Calculations on the etch step (*O)2SiF2 + H(g) → (*O)SiHF2 + *O• (H• breaking the Si-O back bond, from the Si side; once the site has reacted with 1 HF) on OH-functionalized amorphous SiO₂ at 4.1 OH/nm² (before its 1.61 Å bond breaks, one Si at the site has bonded neighbors F at 1.57, 1.58 Å and O at 1.60, 1.61 Å, simulation cell area 1.45 nm²) with RPBE//r2SCAN+rVV10 (remark: r2SCAN+rVV10 missed its lab check on barriers; a lower path may exist; one patch of a glass that a learned potential made; one site of one small amorphous model; semilocal DFT tends to lower or remove radicals' barriers; the saddle may be that of another motion; the surface is metastable, as it has a lower form) yield an intrinsic activation barrier (referenced to the adsorbed reactants) of 1.73 eV, a saddle-point energy relative to the separated-reactant asymptote of 1.84 eV, an E_a,rev (from an intermediate) of 0.40 eV and an overall activation energy (maximum energy increase from any state to any subsequent state) of 1.84 eV.